DFT results

zinc-blende GaSb (space group F4̄3m) (start: r²SCAN) was studied in GW (G0W0 from r²SCAN), where its calculated band gap equals 0.9 eV. Measurements on GaSb (F-43m) find a band gap of 0.7 eV (ZnS type, 298 K).

Neutral V_{Al} in hexagonal HfAl₄C₄ (space group P6̄m2) was studied in DFT (r2SCAN), where its change in net magnetic moment per vacancy equals 0.00 μ_B.

Within hybrid DFT (HSE06), monoclinic Y₅Nb₂O₁₂ (space group C2/m) is found to have a calculated direct band gap of 1.73 eV and a calculated electronic band gap E_g with SOC included of 1.73 eV.

Within DFT (r2SCAN), monoclinic Ce₂Hf₅N₉ (space group C2/m) is found to have a K_0 of 203 GPa.

Within DFT (r2SCAN), monoclinic TiNbO₄ (space group P2₁/c) is found to have an average volume per atom of 11 Å3/atom.

LaAg3Al4O12 (space group Im-3) was studied in DFT (r2SCAN), where its crystal density equals 6.35 g/cm^3, its formation energy ΔE_cp relative to the most competing phases equals 25 meV atom⁻¹ and its cohesive energy per atom equals 5.24 eV/atom.

orthorhombic CuInTiS₃ (space group Cmcm) was studied in r²SCAN+rVV10, where its magnetization M equals 0.0 Bohr magnetons per atom.

orthorhombic Sc₂TiO₅ (110) (space group Cmc2₁) was studied in DFT (r2SCAN), where its surface energy γ equals 0.9 J m-2.

Within RPBE, tetragonal Mo₃B₂ (space group P4/mbm) (remark: −1.51 eV on another face) is found to have an E_ad of O using RPBE of -1.28 eV.

rhombohedral Ag₄Cd₂Al₃ (0001) (space group R3m) was studied in DFT (PBEsol), where its workfunction equals 4.4 eV.

Within r²SCAN+rVV10, a neutral Ag vacancy in K4AgBiTe (space group R3m) (Ag-rich) is found to have an E_f of 0.6 eV.

Within r²SCAN+rVV10, the (22-1) surface of LiBi4S7 (space group P1) is found to have a surface energy γ of 0.4 J m-2.